DFT results

Zr₃Te₂ in I4/mmm by HSE06 → computed E_g^SOC 0.00 eV
Cs₂MnI₆ in Fm3̄m by r2SCAN+U+rVV10 → computed E_g^SOC 0.00 eV
TiNbGe₂Sb₂ in P4mm by r2SCAN → computed E_g^SOC 0.00 eV
LaMg₂AuGa in I4mm by r2SCAN → computed E_g^SOC 0.00 eV
Ca4Au5Zn2 in P2/m by r2SCAN → computed E_g^SOC 0.00 eV
Sn₆As₂Te₃S in C2/m by r2SCAN+rVV10 → computed E_g^SOC 0.00 eV
SrAuAs in P63/mmc by HSE06 → computed E_g^SOC 0.00 eV
Hf₅Si₄ in P6₃/mcm by r2SCAN → computed E_g^SOC 0.00 eV
Pt₂AgB in Cmcm by r2SCAN → computed E_g^SOC 0.00 eV
Hf₂V₃Ge₄ in P2₁/c by r2SCAN → computed E_g^SOC 0.00 eV
Rh₅Ir₃ in P4/mmm by r2SCAN → computed E_g^SOC 0.00 eV
CeZnTl in P6₃/mmc by r2SCAN → computed E_g^SOC 0.00 eV
LaMgPt2Ge2 in P-3m1 by r2SCAN → computed E_g^SOC 0.00 eV
Cs4Au3 in I-43d by r2SCAN → computed E_g^SOC 0.00 eV
Ca2Pd3PtSb4 in P-4m2 by HSE06 → computed E_g^SOC 0.00 eV
TaVGa in Imma by r2SCAN → computed E_g^SOC 0.00 eV
Y₃SnS₂ in P3̄m1 by r2SCAN → computed E_g^SOC 0.00 eV
TaS₃ in P2₁/m by HSE06 → computed E_g^SOC 0.00 eV; vs measured: TaS3 (orthorhombic, C2221): band gap = 0.14 eV (Peierls (CDW) gap 2Δ, below the Peierls transition, resistivity)
Ba2Y3Sn4 in P21/c by r2SCAN → computed E_g^SOC 0.00 eV
CoRh₃Sb₄ in Pm by r2SCAN → computed E_g^SOC 0.00 eV
Na3Y(CO3)3 in Ama2 by HSE06 → computed E_g^SOC 6.92 eV
HfAu₄ in Pnma by r2SCAN → computed E_g^SOC 0.00 eV
Ta2W3Mo in Cmmm by r2SCAN → computed E_g^SOC 0.00 eV
Ca₂NiCu₃Sn₄ in P4̄m2 by r2SCAN → computed E_g^SOC 0.00 eV